formula & space group & system & theory & remark & metastable (5+/4+) level relative to the valence band maximum [eV] & metastable (5+/4+) level's depth below the conduction band minimum [eV] \\
\hline
monoclinic HfO2 & P21/c & N on O's site next to Ta on Hf's site & hybrid DFT (HSE06) & the host may rearrange around N_O–Ta_Hf(+5) & 0.97 & 4.72 \\